DFT results

Si2CGe(11-20) surface (space group P3m1, no. 156) (6.8 Å thin film) was studied in PBEsol, where its electron affinity (EA) equals 4.40 eV.